Computed values

1. free-standing (111) slab of polar orthorhombic (Pca21) Hf<sub>0.5</sub>Zr<sub>0.5</sub>O<sub>2</sub> with 8 cation layers, [001] polar axis, Hf and Zr on alternating atomic planes, H<sub>2</sub>O adsorbed on both surfaces at 4 per 45 Å² each: r2SCAN+rVV10 (remark: not checked against measurements) mean bond length in cation layer 7 (counted from the polarization's positive face) 2.132 Å, mean bond length in cation layer 8 (counted from the polarization's positive face) 2.137 Å
2. free-standing (112) slab of tetragonal (P42/nmc) ZrO<sub>2</sub> with 16 cation layers, pristine surface, indexed using lattice parameters 3.6, 3.6 and 5.2 Å: r2SCAN+rVV10 (remark: not checked against measurements) mean bond length in cation layer 7 (counted from the surface, mean of both faces) 2.158 Å, mean bond length in cation layer 8 (counted from the surface, mean of both faces) 2.155 Å
3. free-standing (011) slab of polar orthorhombic (Pca21) HfO<sub>2</sub> with 12 cation layers, P along c, 1 F⁻ adsorbed on the P+ surface and 1 F substituting for O on the P− surface per 37 Å²: r2SCAN+rVV10 (remark: not checked against measurements) mean bond length in cation layer 7 (counted from the polarization's positive face) 2.131 Å, mean bond length in cation layer 8 (counted from the polarization's positive face) 2.131 Å, mean bond length in cation layer 9 (counted from the polarization's positive face) 2.130 Å, mean bond length in cation layer 10 (counted from the polarization's positive face) 2.129 Å, mean bond length in cation layer 11 (counted from the polarization's positive face) 2.133 Å, mean bond length in cation layer 12 (counted from the polarization's positive face) 2.073 Å